Calculated properties

With HSE06, we obtain for YNiCuSi2 in I-4m2 a calculated band gap of 0.00 eV.
Calculations on orthorhombic MnAl5 in Amm2 with PET-OMat-S (machine-learned potential) yield an atomic volume of 14.4 Å3/atom.
Calculations on tetragonal K3CdH5 in I4/mcm with r²SCAN yield an atomic volume of 18.7 Å3/atom.
With HSE06, we obtain for tetragonal Zr4CuRh in P4/mmm an atomic volume of 19.4 Å3/atom.
With r²SCAN, we obtain for PdCu3 in Pmm2 a density of states N(E) averaged over approximately EF ± 0.2 eV of 0.300 states/eV per atom, a mean Fermi velocity ⟨vF⟩ of 7.645 10⁵ m/s, a free-carrier plasma energy averaged over all directions of 6.673 eV and a ρ0λ averaged over transport directions of 9.287 10⁻¹⁶ Ω m².
Calculations on Ta2Nb2CN in P-3m1 (on the lattice of Ta2Mo2CN) with WC yield a density of states N(E) averaged over approximately EF ± 0.2 eV of 0.355 states/eV per atom.
With r²SCAN, we obtain for Co8SiGe3 in Pm-3m a density of states N(E) averaged over approximately EF ± 0.4 eV of 1.131 states/eV per atom.
With r²SCAN, we obtain for tetragonal Co2AuCu in P4/mmm a magnetization M of 0.96 μ_B/atom.
Calculations on cubic Ba2TlVO6 in Fm-3m with SevenNet-l3i5 (machine-learned potential) (remark: without LO-TO splitting) yield a highest phonon wavenumber at q = 0 (without LO–TO splitting) of 713 cm^-1.
With HSE06, we obtain for tetragonal ScNbMoGa in P4mm a frequency of the lowest Γ-point optical mode (negative values denote imaginary frequencies) of 103.1 cm^-1.
Calculations on AlB2-type scandium diboride (+0.8% biaxial strain in the (0001) plane) with PBEsol yield a density of states N(E) averaged over approximately EF ± 0.2 eV of 0.305 states/eV per atom, a mean Fermi velocity ⟨vF⟩ of 6.070 10⁵ m/s, a strain-induced change in total energy of 2.034 meV atom⁻¹ and a ⟨σ∥⟩ (tension positive) of 4.190 GPa.
Calculations on cubic BaCd2 in Fd-3m with SevenNet-0 (machine-learned potential) yield a vL (polycrystal) of 2.422 km/s, a S-wave velocity of the polycrystalline material of 1.087 km/s and a Debye temperature derived from elastic moduli of 114.9 K.
With PBEsol, we obtain for K3ClBr2 in P-3m1 an atomic volume of 33.5 Å3/atom.
Calculations on trigonal PbHgSnS3 in P3m1 with PBEsol yield a formation energy from the elements of -0.36 eV per atom.
With r²SCAN, we obtain for rhombohedral Pd3Si2 in R-3m a lattice parameter a of 2.889 Å, a unit cell dimension c of 29.70 Å, a density of 8.715 g/cm³, an average nearest-neighbour interatomic distance of 2.472 Å, a minimum first-shell distance around Pd of 2.444 Å and a longest Pd bond length in the first coordination shell of 2.889 Å.
With PBEsol, we obtain for monoclinic Mg2ZnS3 in Cc an atomic volume of 21.4 Å3/atom.